{"formula": "SrAl2TiO6", "sg": "P4/mmm", "xc": "rSCAN", "remark": "doubtful: it includes the strain energy of another functional's geometry", "ΔH_f [eV/atom]": -2.96}